Calculated properties

- LaPtAs(11-20) surface (space group P-6m2), 10.8-Å-thick slab: HSE06 hybrid DFT (remark: doubtful: it includes the strain energy of another functional's geometry) surface formation energy 1.22 J/m2
- Ni2AuSn2Sb2 (space group R-3m), (10-11) surface, 11.0 Å film: r2SCAN meta-GGA work function 4.42 eV
- TaTi<sub>2</sub>SnSe<sub>8</sub> (space group P3m1), V<sub>Se</sub><sup>0</sup> (site 2 of 8), 36-atom simulation cell, with respect to the elemental phases: r²SCAN+D3(BJ) ΔE<sub>f</sub> 1.37 eV
- TaMnRuGa(110) surface (space group F-43m), 4.3-Å-thick slab: PET-OMat-S (machine-learned potential) surface formation energy 1.98 J/m2
- AgCuAl<sub>2</sub>Se<sub>4</sub> (space group I-42m): r2SCAN meta-GGA mean atomic volume 23.0 Å3/atom
- Ba<sub>2</sub>Mg<sub>3</sub>Ag (space group R-3m), Zr<sub>Ba</sub>, substitution level 1/8: HSE06 hybrid DFT electronic density of states near the Fermi level (within about 0.4 eV) 0.727 states/eV per atom
- TiPd<sub>5</sub>Sb (space group P4/mmm), Pd<sub>Sb</sub><sup>0</sup>, 28-atom simulation cell, with respect to the elemental phases: r²SCAN+D3(BJ) (remark: doubtful: it includes the strain energy of another functional's geometry) ΔE<sub>f</sub> 0.67 eV
- Rb<sub>2</sub>LiAlH<sub>6</sub>(110) surface (space group Fm-3m), 5.6-Å-thick slab: HSE06 hybrid DFT ionization potential 4.62 eV